DFT-LDA run on rock-salt TiC finished: bulk modulus B0 = 285 GPa [measured: bulk modulus 242 GPa (NaCl structure, from elastic constants)]
MACE-MPA-0 (machine-learned potential) run on SnCSi2O8 [#47] finished: volume per atom = 9.2 Å3/atom
GGA-PBE run on MnP-type NiSi, +1.5% equibiaxial strain in (001) finished: D(E) averaged from about 0.2 eV below to about 0.2 eV above EF = 0.254 states/eV per atom
GGA-PBE run on ZnTe [F-43m], -1.6% uniaxial strain along [001] finished: strain energy = 0.991 meV atom⁻¹, longitudinal stress in uniaxial tension (+) or compression (−) = -0.611 GPa